VZr2N2 (100) (C2/m, #12), 9.0 Å thick; r2SCAN; net magnetic moment μ 0.30 μ_B/atom
Hf2Pt2GaBi (I-42d); PBEsol; softest optical mode frequency at q = 0 (negative if unstable) 78.92 cm-1
NbAgS3 (Cmcm, #63); SG4; DOS near EF (about ±0.4 eV) 0.103 states/eV per atom
4H-SnS2, silver-for-tin substitution, site fraction 1/8; r2SCAN+D3(BJ); energy of substitution 2.98 eV